First-principles data

Formula & System & Method & Remark & Energy barrier relative to the adsorbed reactants [eV] & ΔE‡ relative to separated reactants [eV] & Activation barrier for the reverse reaction, starting from the adsorbed products [eV] & Overall ΔE‡ including the desorption step (greatest rise from any state to any that follows it) [eV] \\
\hline
Si(100)-(2×1) with a monolayer of hydrogen (one H on every dimerized Si) & reaction Si-H* + Si2Cl6 → Si-Cl* + SiH(SiCl3)Cl2 (ligand's swap with surface hydrogen; SiCl3 = trichlorosilyl), computational cell spanning 1.18 nm^2 & HSE06-D3(BJ)//r2SCAN+rVV10 with a ωB97M-V cluster correction & not checked against measurements & 1.67 & 1.00 & 1.54 & 1.67 \\